ZnCN₂ (zinc carbodiimide) in #122, (110) face, 15.5 Å film; HISS; computed smallest direct gap 5.452 eV
Mg₂Cd₃STe₄ in #160, (112̄0) face, 6.7 Å film; HSE06; computed band gap 2.64 eV
Ta₄VMn₅ in #123, (101) face, 8.8 Å film; r2SCAN+rVV10; work function 3.96 eV
Ca3ZnAl3Ge2 in P-62m, (10-10) surface, 12.1 Å film; PBEsol; density of states within about 0.2 eV of the Fermi level 0.297 states/eV per atom
Ag3PSe4 in Pmn21, V substituting for Ag (site 1 of 2), 8.33% V; DD-PBE0; computed widest gap near the Fermi level 0.894 eV; computed gap between filled and empty levels 0.894 eV
Ba₄SrTe₅ in #166; AK13; computed widest gap near the Fermi level 3.263 eV; computed gap between filled and empty levels 3.263 eV
RuB₂ (ruthenium diboride), (110) film, about 7 Å thick, with P for the outermost B; rMGGAC; density of states within about 0.2 eV of the Fermi level 0.442 states/eV per atom
Hf5Ge3 in P63/mcm, Cr substituting for Ge, 1 in 12; r2SCAN; lattice constant a 7.944 Å; lattice constant c 5.565 Å; mean distance from the doped site to its 11 nearest neighbours 2.846 Å; change in volume per atom 0.138 %
Ni2Sn3 in P63/mmc, (0001) surface, 18.5 Å film; HSE06; computed band gap 0.00 eV
CaNi4Ga8 in C2/m, neutral Ga vacancy (14-fold site), 26-atom cell; r2SCAN; mean outward shift of the defect site's first shell of neighbours -0.028 Å; largest shift of a host atom 0.229 Å
Ta₂NbMoSe₈ in #187, V_Se× (site 1 of 4), 36-atom cell; HSE06; density of states within about 0.4 eV of the Fermi level 0.491 states/eV per atom
In₄Ga₃As₂Sb₅ in #1, V_As× (next to 4 Ga and 2 In), 28-atom cell; HSE06; density of states within about 0.4 eV of the Fermi level 0.378 states/eV per atom